Computed values

Rb2NaMnCl6 in #14 / PBE+U / formation energy: -1.77 eV/atom
Ti2Pb2C in P63/mmc / PBE / formation energy: -0.35 eV/atom
BaWO4 in P4/nbm / PBEsol / formation energy: -2.66 eV/atom [experiment: BaWO4 (I41/a): formation enthalpy -407 kcal/mol (298 K)]
BiGaO3 in R3c / r2SCAN / formation energy: -1.64 eV/atom
Ac3O4(N3) in #166 / r2SCANh / formation energy: -2.46 eV/atom
TmS2 in P21/c / r2SCAN / formation energy: -1.95 eV/atom
silver bismuth telluride (AgBiTe2) in #166 / r2SCAN+rVV10 / formation energy: -0.18 eV/atom
Cs2SrFeZr2F14 in Amm2 / r2SCAN+U / formation energy: -3.69 eV/atom